Computed values

With DFT-r2SCAN, we obtain for O diffusion along the coincidence interface of Mo(110) with N-terminated wurtzite AlN(000-1) (matched at 6:5 surface cells, rotated by 19.5°, AlN strained by 1.4% and -0.6%) (remark: this method missed its lab check; an idealized interface; the path in the bulk is nearly flat, and its top is unsure) an activation energy difference relative to bulk diffusion, along the easiest direction of 2.13 eV and a Q_gb − Q_v + E_seg (minimum over directions, E_seg < 0 for segregation) of -0.36 eV.